formula; symmetry; case; method; remark; result
clean monoclinic ZrO2(-111) surface; -; "surface Zr atom (bonded to 6 O, and to Cl of the adsorbate; 1.3 Å below the adsorbate-free surface's top heavy atom; one of 3 alike) beside intact adsorbed TiCl4, adsorbate coverage of 0.75 per nm²"; r2SCAN ΔSCF on r2SCAN+rVV10 geometries; "its lab check passed, but had no case like this; less sure for a transition metal in a compound"; "Zr 3d5/2 binding energy shift relative to the substrate peak 0.08 eV; Zr 3d5/2 initial-state shift vs. the substrate line 0.08 eV; relaxation contribution to the Zr 3d5/2 chemical shift with respect to the substrate peak 0.00 eV"
(0001) surface of β-Si3N4 with NH2 and NH coverages of 6.0 and 6.0 nm⁻²; -; "N atom (in Cl5H5HfN3Si2; bonded to 2 H, Si and Hf; donating an H bond to Cl) of the adsorbed product of the step Hf-N-H* + Si2Cl6 → Hf-N-Si(SiCl3)Cl2* + HCl (earlier: HfCl4 binds at N-H and loses Cl as HCl, then NH3 replaces the grafted group's Cl with NH2, releasing HCl (three times); SiCl3 = trichlorosilyl), adsorbate coverage of 0.67 per nm²"; HSE06 ΔSCF on r2SCAN+rVV10 geometries; "not checked against measurements; the product may have lower forms"; N 1s binding energy shift relative to N bonded to 3 H in gas-phase NH3 -3.44 eV
monoclinic ZrO2 (P21/c) alloyed with Mg and Mo at 6.25% and 6.25% of the metal sites, respectively; -; zero stress, one Zr28Mg2Mo2O64 special quasirandom structure (SQS); r2SCAN; not checked against measurements; direction-averaged optical permittivity 5.00
anatase (O2Ti); -; Al-on-Ti substitution neighboring a F-on-O substitution, charge +1, spin 1/2, about C1 symmetry, nucleus: O with 1 Al at 1.94 Å and 2 Ti at 2.07 to 2.28 Å, with the most spin; r2SCAN on HSE06 geometries; "a lower, rearranged state exists; in a test radical the isotropic part was over 25% off the all-electron value"; "a_iso(¹⁷O) -99.5 MHz; anisotropic ¹⁷O hyperfine coupling constant b (A∥ = a + 2b) -123 MHz"
the reaction Ir(EtCp)(cod)* → Ir(cyclo[C(CHCH3)CHCHCHCH])(cod)* + H* on Ir(111) precovered with 5.6 CO per nm²; -; 1.61 nm² cell, cod: 1,5-cyclooctadiene; RPBE//rev-vdW-DF2; "the barrier may be too high, as the path starts above the reactants' lowest state; any barrier to entering the layer is left out; only an estimate, as no saddle converged"; transition-state energy referenced to the vapour-phase reactant 1.97 eV
a-GaZnO (Ga:Zn = 1:1); -; Ga atom (bonded to 4 O at 1.83 to 1.89 Å) (the 3rd highest in coupling of 3 such), defect-free, melt-quenched sample 7; r2SCAN; "such values missed their lab check; a learned potential made the glass"; "⁷¹Ga quadrupolar coupling constant C_Q 14.5 MHz; η (EFG) 0.09"
a-GaZnO (Ga:Zn = 1:5); -; "O atom (bonded to 3 Ga; 2.44 Å from the defect) at an O vacancy holding one H (charge -1; as H on metal; the missing O was bonded to 1 Ga and 3 Zn; nearest metals Ga at 1.6 Å, Zn at 1.8 Å, Zn at 2.1 Å, Zn at 2.7 Å and Ga at 3.2 Å)"; r2SCAN; "such values missed their lab check; a learned potential made the glass; metals trap two of the electrons, and in HSE06 such forms are almost never as stable as charge +1"; "C_Q (e²qQ/h) of ¹⁷O 5.44 MHz; η (EFG) 0.58"
gas-phase reaction CuI → Cu + I; -; -; CCSD(T)//PBE0-D3(BJ); "not checked against measurements; the program warned about an electronic state"; enthalpy of reaction at 298 K 273.4 kJ/mol
pristine (111) facet of Rh; -; ordered monolayer of the alkyne C20H38 (R-C≡CH → RCC* + ½ H2, R = octadecyl), 4.6 molecules/nm², 2 per cell; optB88-vdW on rev-vdW-DF2 geometries; "this kind of calculation missed its lab check; such changes were mostly too negative; noisy by about 0.05 eV"; coating-induced work function change -1.41 eV
pristine NiAl(110); -; ordered monolayer of the phosphonic acid C8H19O3P (R-PO(OH)2 → RPO3H* + ½ H2, R = octyl); rev-vdW-DF2; "not checked against measurements; a small difference, which magnifies errors"; energy change per molecule added on taking the packing density from 3.46 to 4.33 per nm² (negative if energy is released) -3.4 eV
Si at the Σ19 symmetric tilt GB with boundary plane (116) and tilt axis [1-10] in bcc W; -; 1.62 solutes per nm² of boundary; PBEsol; the same calculation in r2SCAN missed its lab check; E_seg at the most stable site (reference: most stable site in bulk W, negative = bound) -2.07 eV
O interstitial near the SiO2–Si(111) interface; -; on the amorphous SiO2 side of interface 1 at 2.9 Å, 1 O + 1 Si neighbours in the 0 state and 2 Si in the -2 state; HISS; "one site in one model; includes a wider rearrangement of the stack; the same calculation in HSE06 missed its lab check"; (0/-2) charge transition level above the Si VBM 0.35 eV
B adsorbed on Ru(10-11); -; B coverage 1.5 atoms/nm², lowest-energy site; BEEF-vdW on rescaled rev-vdW-DF2 geometries; the same calculation in rev-vdW-DF2 missed its lab check on pure metals; adsorption energy for BH3(g) + * → B* + 3/2 H2(g) (negative if exothermic) -1.95 eV
bare tetragonal SrTiO3(001), TiO2-ended; -; ordered monolayer of the carboxylic acid C13H26O2 (R-COOH → RCOO* + H*, R = dodecyl, H* on a surface anion), 4.95 molecules/nm², 3 per cell; optB88-vdW on rev-vdW-DF2 geometries; not checked against measurements; monolayer formation energy per molecule from the uncoated substrate and the vapor (negative values favorable) -3.20 eV
OH-terminated α-cristobalite SiO2(101), 4.9 single SiOH/nm²; -; "reaction O-Co(iPr-amd)* + HCOOH → O-Co(O2CH)* + HiPr-amd (co-reactant's ligand exchange; following O-H* + Co(iPr-amd)2 → O-Co(iPr-amd)* + HiPr-amd; the grafted Co is bonded to one O and one OH of the surface; iPr-amd = N,N'-diisopropylacetamidinato), lateral cell area of 1.63 nm²"; r2SCAN+rVV10; "the reference surface isn't in its lowest form; the reference surface relaxed to a lower form"; "Bader charge of the reacting Co atom at the transition state 1.31 e; Bader charge of the reacting H atom at the transition state 0.61 e"
aqueous conversion of [Hg(SO4)(OH)(H2O)2]⁻ (distorted seesaw, singlet, ligand bound by 1 sulfuryl O) to [Hg(SO4)(OH)(H2O)]⁻ (T-shaped, singlet, ligand bound by 1 sulfuryl O); -; "balanced by liquid water; ligand, in any protonation state: sulfate"; ωB97M-V/SMD//B3LYP-D4 with no outer waters; not checked against measurements; standard-state Gibbs free energy change (25 °C) -3.5 kJ/mol
amorphous 2:3:1 indium-gallium-zinc oxide; -; "O atom (bonded to 2 In and 2 Ga; to 1 In and 2 Ga without the defect; 2.42 Å from the defect) at interstitial H (charge -1; as H on metal; nearest metals Ga at 1.9 Å, Ga at 2.0 Å, In at 2.0 Å, Zn at 2.6 Å and In at 3.3 Å)"; HSE06 on r2SCAN geometries; "such values missed their lab check; a learned potential made the glass; usually not the lowest form at this charge"; C_Q (e²qQ/h) of ¹⁷O 4.46 MHz
InP; -; C-on-P substitution neighboring a P-on-In antisite, charge +1, C3v symmetry, local vibrational mode: the 2nd highest of 8 found about its light atoms, 2-fold degenerate; r2SCAN; further local modes may be missing; "wave number within the harmonic approximation 456 1/cm; harmonic wavenumber for a supercell of 64 lattice sites with single-k-point sampling 454 1/cm; harmonic frequency with ¹³C substituted for ¹²C at the defect C atom 441 1/cm"
clean monoclinic HfO2(-111) surface; -; "surface Hf atom (bonded to 6 O, and to Cl of the adsorbate; 0.8 Å below the adsorbate-free surface's top heavy atom; one of 4 alike) beside reacted NbCl5 (split into Cl4Nb (on Hf and O) and Cl (on Hf)), adsorbate coverage of 0.76 per nm²"; PBEsol ΔSCF on r2SCAN+rVV10 geometries; "its lab check passed, but had no case like this; its calibration, in a metal, may not carry over; other products may be lower; less sure for a transition metal in a compound"; BE(Hf 4f7/2) relative to E_vac of the surface prior to adsorption (single-line experimental calibration) 21.27 eV
hydroxylated α-Al2O3(0001), with 5.1 terminal OH and 5.1 bridging OH per nm²; -; recoil ejection of OH from the surface, kick along the outward normal to the group OH as a whole, which has 1 O-Al bond to the surface and whose O lies 0.61 Å below the highest atom, 1.37 nm² cell at 0 K; r2SCAN; not checked against measurements; E_removal (neutral OH to infinite separation, unrelaxed) 5.92 eV
Rh3 on θ-TaN(0001) terminated by a full NH layer in place of the next N; -; lowest-energy flat-lying configuration; PBEsol; an idealized termination; "Bader charge transfer from the cluster to the support (positive when the cluster loses electrons) 0.44 e; cluster–support adhesion energy, E_adh (gas-phase cluster fixed in the adsorbed geometry as reference, positive for binding) 5.85 eV"
an interstitial N2 molecule in amorphous Ga-Zn oxide (Ga:Zn = 5:1); -; mean over sites beside voids; r2SCAN + transition-state theory; "a learned potential made the glass; not checked against measurements; a lower hop is often missed; one hop doesn't show how mobile it is"; "log10(Γ/s⁻¹) for N2 site-to-site hopping via the lowest barrier, q = 0, T = 100 °C -11.9; log10(Γ/s⁻¹) for N2 site-to-site hopping via the lowest barrier, q = 0, T = 250 °C -4.9; log10(Γ/s⁻¹) for N2 site-to-site hopping via the lowest barrier, q = 0, T = 400 °C -1.1"
pristine copper (100) substrate; -; "N atom (in C2H6N; bonded to 2 C, and to 2 Cu of the surface) of reacted Sn(NMe2)4 (split into C6H18N3Sn (on Cu) and C2H6N (on Cu)), adsorbate coverage of 0.99 per nm²"; r2SCAN on r2SCAN+rVV10 geometries; other products may be lower; "atoms-in-molecules (AIM) charge on N in the ground state -1.15 e; q_Bader(N) with the core hole (hole charge included) -1.15 e; adsorbate's uptake of Bader electrons in response to core ionisation (overstates the charge transfer) 0.67"
Si-P bond breaking in the cluster Si(OH)3-PH2, modelling phosphorus-doped silicon, by HF2⁻ in aqueous solution; -; microsolvated by 3 extra waters, 1 mol/L etchant, associative route; B3LYP-D4/C-PCM; this method missed its lab check; Gibbs free energy increase at 25 °C between the two points that define the ωB97M-V barrier 52.7 kJ/mol
a-GaZnO (Ga:Zn = 2:1); -; "Ga atom (neighbours O at 1.86, 1.88, 1.92, 2.01, 2.12 and 2.17 Å; nearest metal Ga at 2.93 Å; 3.55 Å from the defect) at interstitial H (charge +1; as a hydroxyl; nearest metals Ga at 2.4 Å, Ga at 2.5 Å, Zn at 2.5 Å, Ga at 2.6 Å and Ga at 3.4 Å)"; LAK ΔSCF on r2SCAN geometries; "not checked against measurements; a learned potential made the glass; includes a lasting rearrangement of the glass; without the cell's charged background, about 0.2 eV higher per unit of positive charge"; core-electron binding energy shift ΔCEBE of Ga 2p from the Ga mean in the defect-free film -0.47 eV
gas-phase dissociative ionization e⁻ + MnCp(CO)2(NCMe) → MnCp(CO)(NCMe) + CO⁺ + 2 e⁻; -; NCMe: acetonitrile; r2SCAN-D4//ωB97X-D3(BJ); "not checked against measurements; the double hybrid and the other functionals disagree; a ground state's spin is unsure"; 0 K thermochemical threshold energy 15.89 eV
O vacancy in the vicinity of the a-SiO2/a-La2O3 interface; -; 3.3 Å deep in the a-SiO2 layer measured from interface 1, bonded to 2 Si; TASK; "one site in one model; a metastable level in HSE06; the same calculation in HSE06 missed its lab check"; "defect level (+2/+1) above E_V of a-La2O3 0.45 eV; defect level (0/-1) above E_V of a-La2O3 3.60 eV"
CH3OH* → CH3O* + H* on Mo(110) precovered with 6.2 I/nm²; -; lateral cell area: 1.12 nm²; harmonic transition-state theory on rev-vdW-DF2; this method missed its lab check on clean surfaces' barriers; "log10 of the forward rate coefficient in s⁻¹ at 200 °C 11.0; log10 of the forward rate coefficient in s⁻¹ at 300 °C 11.4; log10 of the forward rate coefficient in s⁻¹ at 400 °C 11.7; log₁₀(k_−1/s⁻¹), reverse step, per site with θ = 1 for each reacting adsorbate, T = 300 °C -0.6"
Cu2O; Pn-3m; Cl-on-O substitution neighboring H at an interstitial site, charge -2, atom: O with 5 Cu at 1.86 to 2.34 Å, part of the defect; HSE06 ΔSCF on r2SCAN geometries; such values missed their lab check; O 1s core-level shift relative to the perfect crystal -2.78 eV
Cl at an interstitial site in amorphous In-Ga-Zn oxide (In:Ga:Zn = 3:1:1 at. ratio); -; mean across sites; r2SCAN; "a learned potential made the glass; not checked against measurements; a lower hop is often missed; one hop doesn't show how mobile it is"; lowest E_m for one Cl hop, q = -1 1.08 eV
exchange reaction SiH2I2(g) + TiCl4(g) → SiHClI2(g) + TiHCl3(g); -; -; transition-state theory with Eckart tunneling on PBE0-D3(BJ)//ωB97X-D3(BJ); "not checked against measurements; part of the path wasn't followed, so the barrier may be higher"; "log₁₀ of the rate coefficient in cm³ molecule⁻¹ s⁻¹ at 100 °C in the high-pressure limit -28.2; log₁₀ of the rate coefficient in cm³ molecule⁻¹ s⁻¹ at 200 °C in the high-pressure limit -25.4; log₁₀ of the rate coefficient in cm³ molecule⁻¹ s⁻¹ at 300 °C in the high-pressure limit -23.6; log₁₀ of the rate coefficient in cm³ molecule⁻¹ s⁻¹ at 400 °C in the high-pressure limit -22.3"
C2SiTi3; P63/mmc; Ga-on-C substitution; r2SCAN; not checked against measurements; heat of solution of gallium (references: bulk Ga, diamond-phase carbon) 4.64 eV